When BaSr2Mn3O9 (P63/mmc) is calculated with PBE+U, the length of lattice vector a is 5.558 Å and the cell length c is 13.74 Å.

We ran PBEsol on Si7C4Ge3 (Imm2) (-1.2% biaxial strain in the (001) plane) and found that its length of lattice vector a is 3.148 Å, its lattice parameter b is 24.80 Å, its cell length c is 4.875 Å, its volumetric mass density is 4.037 g/cc, its average nearest-neighbour interatomic distance is 2.003 Å and its shortest C–neighbor distance in the first coordination shell is 1.898 Å.

When Mo2WTaS8 (Pmm2) (uniaxial strain ε = +1.6% along [001]) is calculated with PBE+D3(BJ), the length of lattice vector a is 3.182 Å, the lattice parameter b is 11.94 Å, the cell length c is 5.621 Å, the volumetric mass density is 6.321 g/cc, the average nearest-neighbour interatomic distance is 2.414 Å and the shortest S–neighbor distance in the first coordination shell is 2.407 Å.

We ran PBEsol on Sn4S5Te3 (Cm) and found that its length of lattice vector a is 13.22 Å, its lattice parameter b is 7.389 Å, its cell length c is 7.756 Å, its volumetric mass density is 5.402 g/cc, its average nearest-neighbour interatomic distance is 2.664 Å and its conventional unit cell angle β is 124.3 °.

When MnCdSe2 (C2/m) (under biaxial strain of -1% in the (010) plane) is calculated with PBEsol, the length of lattice vector a is 14.22 Å, the lattice parameter b is 3.910 Å, the cell length c is 6.696 Å, the volumetric mass density is 6.571 g/cc, the average nearest-neighbour interatomic distance is 2.695 Å and the shortest Se–neighbor distance in the first coordination shell is 2.658 Å.

When NaSbF6 (Fm-3m) is measured, a = 8.201 Å (cubic, single crystal). When sodium antimony hexafluoride (Fm-3m) is calculated with PBEsol, the length of lattice vector a is 8.427 Å, the volumetric mass density is 2.872 g/cc, the average nearest-neighbour interatomic distance is 1.958 Å, the shortest F–neighbor distance in the first coordination shell is 1.909 Å and the longest F bond length in the first coordination shell is 1.909 Å.

When Al3GaP2As2 (Pm) is calculated with PBEsol, the length of lattice vector a is 6.817 Å, the lattice parameter b is 3.938 Å, the cell length c is 6.820 Å, the volumetric mass density is 3.486 g/cc, the average nearest-neighbour interatomic distance is 2.390 Å and the conventional unit cell angle β is 109.4 °.

When SrEuO2 (P2/m) (uniaxial strain ε = +1.2% along [001]) is calculated with PBE, the length of lattice vector a is 6.284 Å, the lattice parameter b is 3.613 Å, the cell length c is 8.988 Å, the volumetric mass density is 6.630 g/cc, the average nearest-neighbour interatomic distance is 2.551 Å and the shortest O–neighbor distance in the first coordination shell is 2.533 Å.